DFT results

Formula  System  Functional  Remark  Result
a-Al$_2$O$_3$ (7.2 OH/nm²)  reaction O-H* + MoO2(acac)2 → O-MoO2(acac)* + Hacac (MoO2(acac)2 = bis(acetylacetonato)dioxomolybdenum) at a full inhibitor layer of (dimethylamino)trimethylsilane (bound by SiMe3(NMe2) + H* → SiC3H9* + C2H7N; 2.7 per nm²), less one molecule per cell,, 1.11 nm² cell  r2SCAN+rVV10  one patch of a glass that a learned potential made; the slab has a lower form  d$_{short}$(H-O) of the reacting pairs at the TS 0.96 Å; longer of the two reacting H-O distances at the TS 2.58 Å; transition-state Mo···O separation, minimum of 3 reacting pairs 2.03 Å; longest reacting Mo–O distance at the TS (of 3) 2.75 Å
disordered RuO2 layer on Ru(0001), with 3.8 OH per nm² (a model of ruthenium's native oxide)  reaction Ru(EtCp)2 → C14H17Ru* + H* (by C-H scission; Ru(EtCp)2 = bis(ethylcyclopentadienyl)ruthenium) at a full inhibitor layer of bis(dimethylamino)dimethylsilane (bound by SiMe2(NMe2)2 + H* → SiC4H12N* + C2H7N; 1.9 per nm²), 1.57 nm² cell  r2SCAN+rVV10  an unconfirmed saddle; one patch of a glass that a learned potential made  H–O distance between the reacting atoms in the transition state 1.12 Å; C–H distance between the reacting atoms in the transition state 1.52 Å; C–Ru distance between the reacting atoms in the transition state 3.34 Å
a-HfO$_2$ (6.7 OH/nm²)  reaction O-H* + Hf(OiPr)4 → O-Hf(OiPr)3* + iPrOH (Hf(OiPr)4 = tetraisopropoxohafnium) at a full inhibitor layer of aniline (bound by aniline + OH* → C6H6N* + H2O; 4.2 per nm²), 1.19 nm² cell  r2SCAN+rVV10  a surface atom is drawn up, over an unknown barrier; an unconfirmed saddle; one patch of a glass that a learned potential made  d$_{short}$(H-O) of the reacting pairs at the TS 1.19 Å; longer of the two reacting H-O distances at the TS 1.24 Å; d$_{short}$(Hf-O) of the reacting pairs at the TS 2.13 Å; longer of the two reacting Hf-O distances at the TS 2.28 Å